ZrSnPtS$_6$ (No. 156), strained +0.75% in shear between [11$\bar{2}$0] and [1$\bar{1}$00] | rVV10 | lowest optical phonon at the zone centre (negative if imaginary) 25.75 cm⁻¹
MgScCu$_4$ (No. 216), ε = +2% along [111], all other strain components zero | r²SCAN | lowest optical phonon at the zone centre (negative if imaginary) 116.2 cm⁻¹
Zr$_4$GeSi (No. 97), (100)-plane biaxial strain: -4.5% | MACE-MPA-0 (machine-learned potential) | lowest optical phonon at the zone centre (negative if imaginary) 115.2 cm⁻¹
Cd$_2$Zn$_5$S$_5$Te$_2$ (No. 160) | PET-OMat-S (machine-learned potential) | lowest optical phonon at the zone centre (negative if imaginary) 25.86 cm⁻¹
KMnF2Cl2 (P4/mmm) | HSE03 | lowest optical phonon at the zone centre (negative if imaginary) 89.50 cm⁻¹
vanadium monosulfide (No. 62), (001)-plane biaxial strain: +0.5% | PBEsol | lowest optical phonon at the zone centre (negative if imaginary) 123.1 cm⁻¹
AlB4N5 (R3m) | PET-MAD-S 1.6 (machine-learned potential) | lowest optical phonon at the zone centre (negative if imaginary) 177.3 cm⁻¹
MgCaSe$_2$ (No. 160) | PBEsol | lowest optical phonon at the zone centre (negative if imaginary) 35.62 cm⁻¹ | mean electronic relative permittivity 4.452 | mean lattice thermal conductivity at 300 K 3.741 W/(m K) | lattice thermal conductivity across the c axis at 300 K 4.367 W/(m K) | mean lattice thermal conductivity at 300 K with a single isotope of each element 3.823 W/(m K) | long-wavelength refractive index (mean over directions) 2.110